First-principles data

r²SCAN run on Cu5Ge2 [Cmcm] finished: second-highest principal plasma energy divided by the highest = 0.96, flat-surface solar absorptance = 21 %, daylight transmittance at a film thickness of 200 nm = 0.00 %, LSPR quality factor −ε′/ε″ (λ = 555 nm) = 1.09, reflectivity at 555 nm = 67 %, difference in %R between polarizations (λ = 555 nm) = 19 points
r²SCAN run on AlNb3N4 [Pm-3m] finished: second-highest principal plasma energy divided by the highest = 1, flat-surface solar absorptance = 13 %, daylight transmittance at a film thickness of 10 nm = 48 %, LSPR quality factor −ε′/ε″ (λ = 800 nm) = 4.46, reflectivity at 800 nm = 93 %, difference in %R between polarizations (λ = 800 nm) = 0 points
r²SCAN run on V4Co2N [Fd-3m] finished: second-highest principal plasma energy divided by the highest = 1, flat-surface solar absorptance = 39 %, daylight transmittance at a film thickness of 200 nm = 0.00 %, LSPR quality factor −ε′/ε″ (λ = 555 nm) = 0.00, reflectivity at 555 nm = 57 %, difference in %R between polarizations (λ = 555 nm) = 0 points
r2SCAN+rVV10 run on ZrIr3Si2 [C2/m] finished: second-highest principal plasma energy divided by the highest = 0.91, flat-surface solar absorptance = 49 %, daylight transmittance at a film thickness of 10 nm = 23 %, LSPR quality factor −ε′/ε″ (λ = 633 nm) = 0.00, reflectivity at 633 nm = 48 %, difference in %R between polarizations (λ = 633 nm) = 6 points
r²SCAN run on Ni2AlP [P21/c] finished: second-highest principal plasma energy divided by the highest = 0.85, flat-surface solar absorptance = 47 %, daylight transmittance at a film thickness of 200 nm = 0.00 %, LSPR quality factor −ε′/ε″ (λ = 555 nm) = 0.00, reflectivity at 555 nm = 50 %, difference in %R between polarizations (λ = 555 nm) = 9 points
r2SCAN+rVV10 run on Pd2SbPo [P-6m2] finished: second-highest principal plasma energy divided by the highest = 1, flat-surface solar absorptance = 27 %, daylight transmittance at a film thickness of 10 nm = 29 %, LSPR quality factor −ε′/ε″ (λ = 633 nm) = 0.95, reflectivity at 633 nm = 72 %, difference in %R between polarizations (λ = 633 nm) = 6 points
r²SCAN run on CrB-type ZrNi finished: second-highest principal plasma energy divided by the highest = 0.83, flat-surface solar absorptance = 41 %, daylight transmittance at a film thickness of 10 nm = 22 %, LSPR quality factor −ε′/ε″ (λ = 633 nm) = 0.00, reflectivity at 633 nm = 55 %, difference in %R between polarizations (λ = 633 nm) = 11 points
r2SCAN+rVV10 run on alpha-MoSi2 finished: second-highest principal plasma energy divided by the highest = 0.82, flat-surface solar absorptance = 56 %, daylight transmittance at a film thickness of 10 nm = 27 %, LSPR quality factor −ε′/ε″ (λ = 633 nm) = 0.00, reflectivity at 633 nm = 44 %, difference in %R between polarizations (λ = 633 nm) = 9 points
r²SCAN run on V3Sn [Cmcm] finished: second-highest principal plasma energy divided by the highest = 0.93, flat-surface solar absorptance = 44 %, daylight transmittance at a film thickness of 200 nm = 0.00 %, LSPR quality factor −ε′/ε″ (λ = 555 nm) = 0.00, reflectivity at 555 nm = 53 %, difference in %R between polarizations (λ = 555 nm) = 7 points
r²SCAN run on Fe8Al [I4/mmm] finished: second-highest principal plasma energy divided by the highest = 0.88, flat-surface solar absorptance = 38 %, daylight transmittance at a film thickness of 10 nm = 24 %, LSPR quality factor −ε′/ε″ (λ = 250 nm) = 0.66, reflectivity at 250 nm = 52 %, difference in %R between polarizations (λ = 250 nm) = 1 points
r2SCAN+rVV10 run on Heusler ScCu2In [Fm-3m] finished: second-highest principal plasma energy divided by the highest = 1, flat-surface solar absorptance = 47 %, daylight transmittance at a film thickness of 10 nm = 37 %, LSPR quality factor −ε′/ε″ (λ = 633 nm) = 0.23, reflectivity at 633 nm = 55 %, difference in %R between polarizations (λ = 633 nm) = 0 points
r2SCAN+rVV10 run on PbHgS [Cmme] finished: second-highest principal plasma energy divided by the highest = 0.84, flat-surface solar absorptance = 58 %, daylight transmittance at a film thickness of 200 nm = 0.00 %, LSPR quality factor −ε′/ε″ (λ = 555 nm) = 0.00, reflectivity at 555 nm = 41 %, difference in %R between polarizations (λ = 555 nm) = 13 points